Computed values

compound, space group, case, theory, result
AlGe2TaO6, Fm-3m, at 8 GPa, DFT-LDA, cell volume per atom 10.5 Å3/atom
γ-triphosphorus pentanitride, Imm2, -, DFT-LDA, average electron effective mass 0.86 m_e
ordered AlP₀.₅Sb₀.₅, P4̄m2, under uniaxial strain of +2.4% in the [100] direction, HSE06 hybrid DFT, calculated E_g^dir 1.090 eV
Al2NP, P3m1, -, r2SCAN meta-GGA, cell volume per atom 15.0 Å3/atom